[r2SCAN+rVV10] OH-terminated amorphous InGaZnO4 (6.9 OH nm⁻²), surface O atom (bonded to 3 Ga; 4.1 Å below the adsorbate-free surface's top heavy atom) beside intact adsorbed AlCl3, coverage 0.86 per nm² (remark: one small patch, and a learned potential made the glass; the surface is metastable, as it has a lower form; a bond of the surface opens): shortest bond length O-Ga = 1.86 Å, longest bond length O-Ga = 2.11 Å
[r2SCAN+rVV10] bare (010) β-Ga2O3, surface O atom (bonded to 2 Ga; level with the surface's top heavy atom; one of 8 alike) (remark: the surface is metastable, as it has a lower form): shortest bond length O-Ga = 1.77 Å, longest bond length O-Ga = 1.81 Å